Simulation summary

Formula, Space group, Case, Theory, Remark, Principal ¹⁷O hyperfine value (smallest in size) [MHz], Principal ¹⁷O hyperfine value (middle in size) [MHz], Principal ¹⁷O hyperfine value (largest in size) [MHz], Core-polarization part of the isotropic ¹⁷O hyperfine coupling [MHz]
α-quartz SiO2, P3221, "interstitial Cu, charge +2, spin 1/2, about C1 symmetry, nucleus: O with 2 Si at 1.65 to 1.67 Å and 1 Cu at 2.23 Å, 2.23 Å from the atom with the most spin", HSE06 hybrid DFT, -, -15.3, -15.3, -37.4, 5.30
monoclinic HfO2, P21/c, "N on O's site next to N on O's site, charge +2, spin 1, on the O site with 3 Hf at a mean 2.08 Å and the O site with 3 Hf at a mean 2.08 Å, about C1 symmetry, nucleus: O with 4 Hf at 2.15 to 2.25 Å, 2.84 Å from the atom with the most spin", HSE06 hybrid DFT, -, -0.32, -0.54, -5.74, 1.24
α-aluminum oxide, -, "nitrogen at an interstitial site, charge +1, spin 1, about C1 symmetry, nucleus: O with 4 Al at 1.85 to 2.00 Å, 2.34 Å from the atom with the most spin", HSE06 hybrid DFT, "a lower, rearranged state exists; the ground state is unsure", -3.77, -4.23, -16.1, 3.01
monoclinic ZrO2, P21/c, "Cu on Zr's site, charge 0, spin 1/2, about C1 symmetry, nucleus: O with 3 Zr at 2.08 to 2.18 Å and 1 O at 2.38 Å, 2.38 Å from the atom with the most spin", HSE06 hybrid DFT, -, -4.94, -5.64, -90.6, 24.2